Calculated properties

Calculations on an N dangling bond (backed by two Ga and one Al) with O in place of the N near the interface of Al2O3 on Al0.25Ga0.75N(0001) (at a depth of 1.3 Å in Al0.25Ga0.75N, measured from interface 2 between its N face (000-1) and Al2O3) with DFT-HSE06 (remark: one site in one model; shallow levels aren't counted) yield a stable charge across the gap of Al0.25Ga0.75N of 0.00 e.